DFT results

## monoclinic Ni1 O6 Sc1 Sr3 (C2/c)
r2SCAN+U results
net magnetization: 0.09 μB/atom

## orthorhombic As1 Rh1 S1 (Pca2₁), (0 0 1) face, As-terminated, with Rh beneath, from the bulk band edges
r²SCAN results
electron affinity: 4.49 eV

## In2AlSb3 (I-4m2), (001) surface, ending in half a plane of In over Sb and Al, from the bulk band edges
r2SCAN+rVV10 results
ionization potential: 4.53 eV

## trigonal As1 O6 Sb1 Sr1 (P312), (10-10) face, terminated by 2 O, with As beneath, from the bulk band edges
HSE results
ionization potential: 9.78 eV

## monoclinic TaS3 (P21/m), (100) surface, ending in S over S, Ta, 2 S and S
r2SCAN+rVV10 results
work function φ: 5.95 eV

## tetragonal ordered BeSe₀.₅S₀.₅ (I-42d), substitutional aluminum impurity at the beryllium site (Al_{Be}), in the growth environment that most promotes this defect
r2SCAN with HSE06 band edges results
defect formation energy ΔH_D,q (q = +1, E_F = E_V): -1.61 eV
defect formation energy ΔH_D,q (q = -1, E_F = E_V): 5.63 eV

## LiInSe2 (Pna21), self-trapped electron
r2SCAN+rVV10 results
remark: no self-trapped carrier was found
self-trapping energy: 0.00 eV

## Pb0.891Mg0.109S (Fm-3m), random alloy
r2SCAN+rVV10 results
mean nearest-neighbour Pb–S distance: 2.97 Å
mean nearest-neighbour Mg–S distance: 2.73 Å

## CrB4 (Pnnm), (100) surface, ending in half a plane of Cr over B
r²SCAN results
outward displacement of the outermost Cr atoms relative to the slab centre: -0.08 Å

## rhombohedral ordered MgSe₀.₅S₀.₅ (R-3m), substitutional nitrogen impurity at the sulfur site (N_{S})
r2SCAN with HSE06 band edges results
remark: further charges may be stable
spectral width of the emission at T = 300 K (e⁻ capture, initial q = 0): 0.49 eV

## m-zirconia, fluorine–nitrogen defect pair (Fᵢ–N_{O})
PBE0 results
remark: N_O–F_i can rearrange into a lower defect; F_i can rearrange into a lower defect
binding energy E_b (positive means attraction) for (N_{O}-Fᵢ)[-2] formed from N_{O}[-1] + Fᵢ[-1]: -0.10 eV

## triclinic B2 Cl1 La1 O4 (P-1), (0 0 1) face, Cl-terminated, with La beneath
r²SCAN results
outward displacement of the outermost Cl atoms relative to the slab centre: -0.04 Å

## paraguanajuatite (bismuth selenide), substitutional zirconium impurity at the bismuth site (Zr_{Bi})
r2SCAN+rVV10 with HSE06 band edges results
remark: further charges may be stable
ε(+1/0) − E_v: 0.82 eV
E_c − ε(+1/0): 0.00 eV

## rhombohedral Al2 Mg1 Se4 (R-3m), substitutional lithium impurity at the magnesium site (Li_{Mg})
DD-RSH-CAM results
remark: further charges may be stable
ε(+1/0) − E_v: 0.16 eV
E_c − ε(+1/0): 2.53 eV
ε(0/-1) − E_v: 0.69 eV
E_c − ε(0/-1): 2.00 eV

## orthorhombic Co5 La1 P3 (Cmcm), (1 0 0) face, Co5 La1 P3-terminated, with Co5 La1 P3 beneath
r²SCAN results
surface energy γ: 1.95 J/m²

## monoclinic hafnium oxide (P2₁/c), copper–carbon defect pair (Cuᵢ–C_{O})
HSE results
remark: C_O–Cu_i(+7) may not be converged; a level of C_O–Cu_i may be missing
metastable ε(+7/+6) − E_v: 2.66 eV
metastable E_c − ε(+7/+6): 3.03 eV

## ScInO3 (R-3), Mg on Sc's site
r2SCAN with HSE06 band edges results
zero-phonon line energy E_ZPL for capture of an electron by the defect with charge 0: 3.86 eV
structural relaxation energy after a defect of charge 0 captures an electron: 1.07 eV
⟨ħω⟩ (e⁻ capture, initial q = 0): 50 meV
lower bound on the Huang–Rhys factor S for electron capture in charge state 0: 21.3
classical ΔE_b for nonradiative electron capture at charge 0: 1.83 eV
emission maximum assuming radiative electron capture by a center of charge 0: 2.79 eV

## Y4Hf3O12 (P-1)
r2SCAN with HSE06 band edges results
p-type doping limit above the VBM: 2.00 eV
n-type Fermi-level limit below the conduction band edge: 1.41 eV

## tetragonal Ba1 Mn1 P1 (P4/nmm)
r2SCAN+rVV10 results
computed monolayer bandgap E_g: 0.00 eV

## Li2CaGeO4 (I-42m), Li on Ge's site, in the growth that favours it most
r2SCAN with HSE06 band edges results
formation energy with the Fermi level at midgap: 2.69 eV

## TmMn12 (I-4m2), dilute Si solute
r²SCAN results
remark: it replaces Mn
ΔH_sol at saturation: 0.79 eV
change in volume on solute incorporation: -6.9 Å³ per solute atom

## tetragonal Ba10 Bi4 O3 (I4/mmm), (1 0 3) face, Ba-terminated, with BaO beneath
r2SCAN+rVV10 results
work function φ: 2.14 eV

## NaMn(CN)3 (R-3), (11-20) surface, ending in N (out of CN2) over C, N, CN (out of CN2), C, Na2Mn2, C and CN2, from the bulk band edges
r²SCAN results
electron affinity: 5.31 eV

## tetragonal ordered Mg₀.₅Cd₀.₅Te (I-42d), substitutional aluminum impurity at the magnesium site (Al_{Mg}), in the growth environment that most promotes this defect
r2SCAN+rVV10 with HSE06 band edges results
formation energy with the Fermi level at midgap: 0.00 eV